DFT results

We ran PET-OMat-S (machine-learned potential) on Al4As2NSb (space group Pm, #6) and found that its energy of formation is -0.4 eV/atom. We ran LDA on La2ScAlO6 (space group P4/mmm) and found that its elastic constant C13 is 106.7 GPa, its elastic constant C33 is 397.7 GPa and its elastic constant C44 is 88.75 GPa. When AlInCO (space group P3m1, #156) (+2.4% biaxial strain in the (0001) plane) is calculated with PBEsol, the lattice constant a is 3.501 Å, the lattice constant c is 5.283 Å, the density is 5.028 g/cm³, the mean distance to the nearest neighbour is 2.001 Å, the shortest distance from Al to its first shell of neighbours is 1.904 Å and the longest distance from Al to its first shell of neighbours is 2.056 Å. We ran MACE-MPA-0 (machine-learned potential) on AlRhTi2 (space group P4/mmm, #123) (remark: doubtful: it relaxed to a cell whose proportions differ from the given one's by over 8%) and found that its volume is 15 Å³/atom. When Al3MnO6 (space group R3, #146) is calculated with PBE, the volume is 9 Å³/atom. We ran PBEsol on PtFe3 (space group P4/mmm, #123) (on the lattice of Fe3Co) and found that its calculated band gap is 0.0 eV. We ran LDA on FeB-type TiSi (space group Pnma) (-2% uniaxial strain along [100]) and found that its longest distance from Ti to its first shell of neighbours is 2.699 Å and its mean transverse strain is 0.550 %. We ran PBE+D3(BJ) on Cu7AuO4 (space group C2/m, #12) and found that its hole mass (harmonic mean over directions) is 0.545 m_e.